DFT results

compound, space group, case, functional, calculated band gap [eV]
Zr3Ru3Si2Ge, "P-62m, hexagonal", "P-62m ordering, 42% unlike pairs", HSE, 0.0
TiVSn2S8, "P-3m1, trigonal", biaxially strained by -1.2% in the (0001) plane, LDA, 0.0
C7H4Br2O, P21/m, +3% biaxial strain in the (010) plane, DD-RSH-CAM, 4.2
BaNiPdP4, "I-4m2, tetragonal", -, HSE, 0.0